At the HSE06 level, InGa2NAs2 (Cm, no. 8) (remark: doubtful: it includes the strain energy of another functional's geometry) shows an E_f of -0.19 eV/atom.

At the DSH level, LiIrTe2 (R-3m, no. 166) shows a computed direct gap Eg,dir of 1.672 eV.

According to r2SCAN, Rb3KS2 (P-4m2, no. 115) has a relative permittivity εr (electronic contribution, averaged over directions) of 2.970, a direction-averaged n(0) of 1.723 and a signed birefringence (nε − nω) of 0.001.

At the r²SCAN+D4 level, SrZnO2 (R-3m, no. 166) (+2% (10-10) biaxial strain) (remark: without LO-TO splitting) shows a highest phonon wavenumber at q = 0 (without LO–TO splitting) of 749 1/cm.

At the SevenNet-0 (machine-learned potential) level, PbSe2 (Pa-3, no. 205) (-1.2% (111) biaxial strain) shows a volume per atom of 32.2 Å3/atom.

At the GW (G0W0 from PBEsol) level, B3PAsSb (P3m1, no. 156) (at p = 4 GPa) shows a computed energy band gap of 1.00 eV.

At the PBEsol level, Ti2TaRh (P4/mmm, no. 123) (remark: without LO-TO splitting) shows a highest phonon wavenumber at q = 0 (without LO–TO splitting) of 279 1/cm.

According to PET-MAD-S 1.6 (machine-learned potential), Ba4N2HCl (R-3m) has a lowest optical phonon frequency at Γ (imaginary shown as negative) of 31.14 1/cm.

According to MACE-MPA-0 (machine-learned potential), Li2YAlSe2S2 (C2, no. 5) has an arithmetic mean of the Voigt and Reuss shear moduli of 12.06 GPa, a VRH Young's modulus of 32.21 GPa, a Poisson's ratio (Voigt–Reuss–Hill average) of 0.335, an aggregate compressional wave velocity VP of 4.038 km/s, a polycrystalline transverse sound velocity of 2.010 km/s and a Debye temperature ΘD from the average sound velocity of 231.3 K.

At the PET-OMat-S (machine-learned potential) level, Ti3Co2Cu (P4/mmm, no. 123) ((001) in-plane biaxial strain of +3%, no out-of-plane cell relaxation) (remark: without LO-TO splitting) shows a highest phonon wavenumber at q = 0 (without LO–TO splitting) of 263 1/cm.

According to PBEsol, ZrTaMn2 (Cmmm, no. 65) (remark: doubtful: it relaxed to a cell whose proportions differ from the given one's by over 8%) has a volume per atom of 14.7 Å3/atom.

At the r²SCAN+D4 level, Ba4CaSe5 (I4/mmm) (on the lattice of Ba4CaTe5) shows a relative permittivity εr (electronic contribution, averaged over directions) of 4.500, a direction-averaged n(0) of 2.121 and a signed birefringence (nε − nω) of -0.004.